Simulation summary

SiH₃Br/TiSi(210) (Si termination, lattice parameters b < c < a) was studied in RPBE//rev-vdW-DF2 (remark: the same calculation in rev-vdW-DF2 missed its lab check on binding energies), where its harmonic free energy of adsorption at 10 Pa and 200 °C equals 0.62 eV, its harmonic free energy of adsorption at 10 Pa and 300 °C equals 0.88 eV and its harmonic free energy of adsorption at 10 Pa and 400 °C equals 1.13 eV.
Within rev-vdW-DF2, CH₂NH_ads on ruthenium (10-11) (remark: this method missed its lab check on binding energies) is found to have a harmonic free energy of adsorption at 10 Pa and 200 °C of -1.14 eV, a harmonic free energy of adsorption at 10 Pa and 300 °C of -0.86 eV and a harmonic free energy of adsorption at 10 Pa and 400 °C of -0.59 eV.
SiH₂F₂ on Si-terminated h-MoSi₂(10-11) was studied in rev-vdW-DF2 (remark: this method missed its lab check on binding energies), where its harmonic free energy of adsorption at 10 Pa and 200 °C equals 0.83 eV, its harmonic free energy of adsorption at 10 Pa and 300 °C equals 1.04 eV and its harmonic free energy of adsorption at 10 Pa and 400 °C equals 1.25 eV.
CoCp(CO)2 adsorbed on Al/Co-terminated CoAl(110) was studied in r²SCAN+rVV10//rev-vdW-DF2 (remark: the same calculation in rev-vdW-DF2 missed its lab check on binding energies; the program warned about an electronic state; the slab's lower magnetic state isn't used), where its harmonic free energy of adsorption at 10 Pa and 200 °C equals -1.79 eV, its harmonic free energy of adsorption at 10 Pa and 300 °C equals -1.49 eV and its harmonic free energy of adsorption at 10 Pa and 400 °C equals -1.20 eV.
Within rev-vdW-DF2, cyclo[CH2CH2CH2CH2CH2] adsorbed on Co(0001) (remark: this method missed its lab check on binding energies) is found to have a harmonic free energy of adsorption at 10 Pa and 200 °C of 0.61 eV, a harmonic free energy of adsorption at 10 Pa and 300 °C of 0.85 eV and a harmonic free energy of adsorption at 10 Pa and 400 °C of 1.07 eV.
Within optB88-vdW//rev-vdW-DF2, Al(Me-amd)(CH₃)₂ on the Al/Ir-terminated IrAl(110) surface (Me-amd: N,N'-dimethylacetamidinate) (remark: the same calculation in rev-vdW-DF2 missed its lab check on binding energies) is found to have a harmonic free energy of adsorption at 10 Pa and 200 °C of -0.25 eV, a harmonic free energy of adsorption at 10 Pa and 300 °C of 0.10 eV and a harmonic free energy of adsorption at 10 Pa and 400 °C of 0.44 eV.
adsorbed HN(CH₃)₂ on Al/Ni-terminated NiAl(110) was studied in optB88-vdW//rev-vdW-DF2 (remark: the same calculation in rev-vdW-DF2 missed its lab check on binding energies), where its harmonic free energy of adsorption at 10 Pa and 200 °C equals 0.14 eV, its harmonic free energy of adsorption at 10 Pa and 300 °C equals 0.39 eV and its harmonic free energy of adsorption at 10 Pa and 400 °C equals 0.64 eV.
Within r²SCAN+rVV10//rev-vdW-DF2, Si2H6 adsorbed on Sc/Si-terminated ScSi(010) (axes c < a < b) (remark: the same calculation in rev-vdW-DF2 missed its lab check on binding energies) is found to have a harmonic free energy of adsorption at 10 Pa and 200 °C of -0.68 eV, a harmonic free energy of adsorption at 10 Pa and 300 °C of -0.41 eV and a harmonic free energy of adsorption at 10 Pa and 400 °C of -0.14 eV.
SiCl₃CH₃ on the Si-terminated (110) surface of Mo₅Si₃ was studied in r²SCAN+rVV10//rev-vdW-DF2 (remark: the same calculation in rev-vdW-DF2 missed its lab check on binding energies), where its harmonic free energy of adsorption at 10 Pa and 200 °C equals 0.76 eV, its harmonic free energy of adsorption at 10 Pa and 300 °C equals 1.00 eV and its harmonic free energy of adsorption at 10 Pa and 400 °C equals 1.23 eV.
adsorbed Si₂H₆ on the Ni-terminated (100) surface of δ-Ni₂Si (axis convention b < a < c) was studied in RPBE//rev-vdW-DF2 (remark: the same calculation in rev-vdW-DF2 missed its lab check on binding energies), where its harmonic free energy of adsorption at 10 Pa and 200 °C equals -0.77 eV, its harmonic free energy of adsorption at 10 Pa and 300 °C equals -0.49 eV and its harmonic free energy of adsorption at 10 Pa and 400 °C equals -0.21 eV.
Al(C₂H₅)₂F on the Al-terminated (100) surface of RuAl was studied in r²SCAN+rVV10//rev-vdW-DF2 (remark: the same calculation in rev-vdW-DF2 missed its lab check on binding energies), where its harmonic free energy of adsorption at 10 Pa and 200 °C equals -0.89 eV, its harmonic free energy of adsorption at 10 Pa and 300 °C equals -0.59 eV and its harmonic free energy of adsorption at 10 Pa and 400 °C equals -0.29 eV.
Within optB88-vdW//rev-vdW-DF2, Al(C₂H₅)Cl₂ adsorbed at the Al-terminated γ-TiAl(110) surface (remark: the same calculation in rev-vdW-DF2 missed its lab check on binding energies) is found to have a harmonic free energy of adsorption at 10 Pa and 200 °C of -0.47 eV, a harmonic free energy of adsorption at 10 Pa and 300 °C of -0.20 eV and a harmonic free energy of adsorption at 10 Pa and 400 °C of 0.06 eV.
Within RPBE//rev-vdW-DF2, CH₂CO_ads on iridium (211) (remark: the same calculation in rev-vdW-DF2 missed its lab check on binding energies) is found to have a harmonic free energy of adsorption at 10 Pa and 200 °C of -0.29 eV, a harmonic free energy of adsorption at 10 Pa and 300 °C of -0.04 eV and a harmonic free energy of adsorption at 10 Pa and 400 °C of 0.21 eV.
Al(CH₃)₂Cl on Al-terminated θ-CuAl₂(001) was studied in optB88-vdW//rev-vdW-DF2 (remark: the same calculation in rev-vdW-DF2 missed its lab check on binding energies), where its harmonic free energy of adsorption at 10 Pa and 200 °C equals -0.08 eV, its harmonic free energy of adsorption at 10 Pa and 300 °C equals 0.18 eV and its harmonic free energy of adsorption at 10 Pa and 400 °C equals 0.44 eV.
Within optB88-vdW//rev-vdW-DF2, MoO₂Br₂ on the Si-terminated (110) surface of Mo₃Si (remark: the same calculation in rev-vdW-DF2 missed its lab check on binding energies) is found to have a harmonic free energy of adsorption at 10 Pa and 200 °C of -1.86 eV, a harmonic free energy of adsorption at 10 Pa and 300 °C of -1.56 eV and a harmonic free energy of adsorption at 10 Pa and 400 °C of -1.27 eV.
Within optB88-vdW//rev-vdW-DF2, cyclo[CH2CH2CH2CH2CH2CH2] adsorbed on N/Ti-terminated TiN(100) (remark: the same calculation in rev-vdW-DF2 missed its lab check on binding energies) is found to have a harmonic free energy of adsorption at 10 Pa and 200 °C of 0.49 eV, a harmonic free energy of adsorption at 10 Pa and 300 °C of 0.70 eV and a harmonic free energy of adsorption at 10 Pa and 400 °C of 0.92 eV.
Al(N(CH3)2)2(MeCp) adsorbed on Al/Sc-terminated Al3Sc(111) was studied in rev-vdW-DF2 (remark: this method missed its lab check on binding energies), where its harmonic free energy of adsorption at 10 Pa and 200 °C equals -0.52 eV, its harmonic free energy of adsorption at 10 Pa and 300 °C equals -0.17 eV and its harmonic free energy of adsorption at 10 Pa and 400 °C equals 0.17 eV.
the H₂ adsorbate on a Si/Ti-terminated (131) slab of C54-type TiSi₂ (bulk axes a < b < c) was studied in RPBE//rev-vdW-DF2 (remark: the same calculation in rev-vdW-DF2 missed its lab check on binding energies), where its harmonic free energy of adsorption at 10 Pa and 200 °C equals 0.74 eV, its harmonic free energy of adsorption at 10 Pa and 300 °C equals 0.92 eV and its harmonic free energy of adsorption at 10 Pa and 400 °C equals 1.10 eV.
Within rev-vdW-DF2, CH₃C(O)NCH₂_ads on copper (111) (remark: this method missed its lab check on binding energies) is found to have a harmonic free energy of adsorption at 10 Pa and 200 °C of 0.12 eV, a harmonic free energy of adsorption at 10 Pa and 300 °C of 0.41 eV and a harmonic free energy of adsorption at 10 Pa and 400 °C of 0.70 eV.
C₂H₆_ads on rhodium (111) was studied in r²SCAN+rVV10//rev-vdW-DF2 (remark: the same calculation in rev-vdW-DF2 missed its lab check on binding energies; the slab's lower magnetic state isn't used), where its harmonic free energy of adsorption at 10 Pa and 200 °C equals 0.55 eV, its harmonic free energy of adsorption at 10 Pa and 300 °C equals 0.74 eV and its harmonic free energy of adsorption at 10 Pa and 400 °C equals 0.93 eV.
Within rev-vdW-DF2, CH₃CH(CH₃)OH_ads on molybdenum (110) (remark: this method missed its lab check on binding energies) is found to have a harmonic free energy of adsorption at 10 Pa and 200 °C of 0.24 eV, a harmonic free energy of adsorption at 10 Pa and 300 °C of 0.49 eV and a harmonic free energy of adsorption at 10 Pa and 400 °C of 0.74 eV.
Within r²SCAN+rVV10//rev-vdW-DF2, SiH₂Br₂ on the Si-terminated (10-12) surface of TaSi₂ (remark: the same calculation in rev-vdW-DF2 missed its lab check on binding energies; some starts fell apart, so it may be short-lived) is found to have a harmonic free energy of adsorption at 10 Pa and 200 °C of 0.26 eV, a harmonic free energy of adsorption at 10 Pa and 300 °C of 0.53 eV and a harmonic free energy of adsorption at 10 Pa and 400 °C of 0.79 eV.
TaI3 adsorbed on Al-terminated Al3Ta(110) was studied in rev-vdW-DF2 (remark: this method missed its lab check on binding energies), where its harmonic free energy of adsorption at 10 Pa and 200 °C equals -3.23 eV, its harmonic free energy of adsorption at 10 Pa and 300 °C equals -2.94 eV and its harmonic free energy of adsorption at 10 Pa and 400 °C equals -2.64 eV.
SiCl2F2 adsorbed on Ru/Si-terminated CsCl-type RuSi(110) was studied in r²SCAN+rVV10//rev-vdW-DF2 (remark: the same calculation in rev-vdW-DF2 missed its lab check on binding energies), where its harmonic free energy of adsorption at 10 Pa and 200 °C equals 0.78 eV, its harmonic free energy of adsorption at 10 Pa and 300 °C equals 1.01 eV and its harmonic free energy of adsorption at 10 Pa and 400 °C equals 1.25 eV.